Calculated properties

An oxygen divacancy (VO–VO) in ferroelectric orthorhombic hafnium oxide (charge -1, spin 1/2, on the O site with 4 Hf at a mean 2.18 Å and the O site with 4 Hf at a mean 2.18 Å, about C1 symmetry, nucleus: Hf with 6 O at 2.06 to 2.22 Å, 3.4 Å from the atom with the most spin) was studied in DD-PBE0 on HSE06 geometries (remark: hardly checked against measurements for such a metal; this charge is never the stable one; the electron may be partly the host's own; the orbital term is left out, and may be large; the isotropic part lacks core polarization), where its isotropic ¹⁷⁷Hf hyperfine coupling a equals -14.4 MHz and its axial ¹⁷⁷Hf hyperfine coupling b (A∥ = a + 2b) equals 1.48 MHz.